| Formula | Method | Remark | Energy barrier measured from the isolated adsorbed reactants [eV] |
|---|---|---|---|
| the reaction RuCl2(CO)3* + SiH3* → RuCl(CO)3* + SiH3Cl* on Ru(0001) | r2SCAN+rVV10//rev-vdW-DF2 | the same calculation in rev-vdW-DF2 missed its lab check; only an estimate, as no saddle converged; a reactant or product has no intact minimum | 0.95 |
| HF* + O* → OH* + F* on Mo(111) | RPBE//rev-vdW-DF2 | - | 0.20 |